{"compound": "Ba₂MgAu₃Sb₄", "space_group": "#115", "method": "r2SCAN+rVV10", "Ba 5p electron count per atom (filled states)": 6.0, "mean energy of the filled barium 5p states measured from the Fermi level [eV]": -14.23, "Au 5d electron count per atom (filled states)": 9.7, "mean energy of the filled gold 5d states measured from the Fermi level [eV]": -5.05, "Sb 5s electron count per atom (filled states)": 1.8, "mean energy of the filled antimony 5s states measured from the Fermi level [eV]": -9.69}